| crystal | system | theory | remark | result |
|---|---|---|---|---|
| Ru(dmpd)2 adsorbed on Ru(10-15) precovered with 11.8 H per nm² | 1.69 nm² cell, dmpd: 2,4-dimethylpentadienyl | rev-vdW-DF2 | an adsorbed state may be short-lived | net charge of the adsorbed species by Bader analysis -0.48 e; adsorption-induced work function change -1.43 eV; wavenumber of the stiffest harmonic adsorbate mode 3068 cm⁻¹ |
| InMe3 adsorbed on Si(111), with one F on each top Si atom | coverage 0.87 per nm², intact | r2SCAN+rVV10 | an idealized termination | net charge of the adsorbed species by Bader partitioning 0.03 e; adsorption-induced change in vacuum level, ΔE_vac 0.11 eV |